First-principles data

When a bilayer of H-WSTe (S-W-Te from the bottom) in AbA AcA stacking (atomic planes listed from the bottom, A/B/C for anions and a/b/c for cations) is calculated with rev-vdW-DF2 (remark: not checked against measurements; rough, as the gap is nearly or fully closed; sensitive to the choice of valence shells), the energy relative to AbA BaB stacking is 82.19 meV per unit cell and the interlayer spacing between the facing atomic planes is 3.813 Å.